Simulation summary

| Crystal | Case | Theory | Remark | Result |
|---|---|---|---|---|
| Si(111), with one H on each top Si atom | etch step (*Si)SiBr3 + Br(g) → *Si• + SiBr4(g) (Br• breaking the last Si-Si back bond), 1.15 nm² cell | HSE06-D3(BJ)//r2SCAN+rVV10 | not checked against measurements; without the halogen atom's spin-orbit coupling | adsorption energy of the reactant in the initial state, negative when bound -0.31 eV; reaction energy at infinite separation of both reactants and products -0.56 eV |
| non-crystalline SiO2 with 4.1 surface OH per nm² | reaction O-H* + Si(OMe)4 → O-Si(OMe)3* + MeOH (first ligand exchange), surface cell area 1.45 nm² | HSE06-D3(BJ)//r2SCAN+rVV10 | not checked against measurements; one patch of a glass that a learned potential made | ΔE_ads before reaction (negative if bound) -1.37 eV; E_rxn (separated products vs. separated reactants) -0.56 eV; reaction energy ΔE, separated reactants → separated products, at the most favorable site found -1.02 eV; pre-desorption reaction energy, from separated reactants to adsorbed products -0.88 eV; desorption energy of the gas-phase product 0.31 eV |